When A15 V3Si is calculated with optB88-vdW (remark: doubtful: it includes the strain energy of another functional's geometry), the formation energy per atom is -0.39 eV per atom. Measurements on it find a formation enthalpy of -36.9 kcal/mol (298 K).
We ran RPBE on NiCu3 (P-6m2, No. 187) and found that its formation energy per atom is 0.02 eV per atom.
We ran r2SCAN on Ti4CN3 (P4/mmm, No. 123) and found that its formation energy per atom is -1.74 eV per atom.
When GaAl2PN2 (Cm, No. 8) is calculated with PBEsol, the formation energy per atom is -0.79 eV per atom.
When VW3N4 (P-6m2, No. 187) is calculated with WC (remark: doubtful: it includes the strain energy of another functional's geometry), the formation energy per atom is -0.81 eV per atom.
We ran LDA on Ni3Sn2Te2 (R-3m, No. 166) (remark: doubtful: it includes the strain energy of another functional's geometry) and found that its formation energy per atom is -0.04 eV per atom.
We ran TPSS on MgCdSe2 (R-3m, No. 166) (remark: doubtful: it includes the strain energy of another functional's geometry) and found that its formation energy per atom is -0.92 eV per atom.
We ran PBE on WTiC2 (Pmm2, No. 25) (remark: doubtful: it includes the strain energy of another functional's geometry) and found that its formation energy per atom is -0.12 eV per atom.
When AgCuRu (P3m1, No. 156) is calculated with optB88-vdW, the formation energy per atom is 0.33 eV per atom.
We ran PET-OMAD-S (machine-learned potential) on Ga2NP (P3m1, No. 156) and found that its formation energy per atom is -0.25 eV per atom.
We ran r2SCAN+rVV10 on TaPd2 (Immm, No. 71) and found that its formation energy per atom is -0.47 eV per atom.
When HfNbB2 (R-3m, No. 166) is calculated with PBEsol, the formation energy per atom is -0.56 eV per atom.
When W3Re (P42/mmc) is calculated with PBE, the formation energy per atom is 0.12 eV per atom.
When InAuCuSb (P3m1) is calculated with PBEsol, the formation energy per atom is -0.12 eV per atom.
When Y2ScInN4 (R-3m, No. 166) is calculated with LDA, the formation energy per atom is -1.61 eV per atom.
We ran PBE on AuCuSn2 (P-3m1, No. 164) and found that its formation energy per atom is -0.12 eV per atom.
We ran revTPSS on TlI (Cmcm, No. 63) and found that its formation energy per atom is -0.69 eV per atom. As measured, it has a formation enthalpy of -123.8 kJ/mol (298 K).
We ran LDA on Mg3S2 (R32) and found that its formation energy per atom is -0.66 eV per atom.
When TiNb2N3 (P-6m2) is calculated with PBEsol, the formation energy per atom is -1.42 eV per atom.
We ran PBE on CsCl-type LuHg (Pm-3m, No. 221) and found that its formation energy per atom is -0.44 eV per atom.
We ran LAK on wurtzite HgS (P63mc) (remark: doubtful: it includes the strain energy of another functional's geometry) and found that its formation energy per atom is -0.04 eV per atom. Measurements on HgS (phase not stated) find a formation enthalpy of -58.2 kJ/mol, or -0.302 eV/atom (298 K).
We ran TPSS on Al3PAs2 (P3m1) and found that its formation energy per atom is -0.54 eV per atom.
When LuRu2Si2 (I4/mmm) is calculated with PBEsol, the formation energy per atom is -0.89 eV per atom.
We ran PBEsol on Ti3CdC (Pm-3m, No. 221) and found that its formation energy per atom is -0.52 eV per atom.